CCSD(T)//ωB97X-D3(BJ) gives gaseous ReO3H (name: hydridotrioxorhenium) (remark: not checked against measurements) an ionization energy without geometry relaxation of 12.50 eV, an adiabatic ionization energy (rearranged cation) of 9.89 eV, an EA_vert of 1.17 eV, an adiabatic electron affinity (AEA) of 1.62 eV and a negative-ion vertical detachment energy of 1.84 eV. HSE06 on r²SCAN geometries predicts that Mo migration by the vacancy mechanism in TiB2 (P6/mmm) (on Ti's site, paired with a vacancy of Ti) (remark: not checked against measurements; a hybrid on so coarse a k-mesh is unreliable in a metal; activation energies built on it missed their lab check) has a barrier to migration parallel to the (001) plane of 7.49 eV and a peak energy of the highest impurity–vacancy exchange step, measured from the most strongly bound impurity–vacancy pair of 7.49 eV.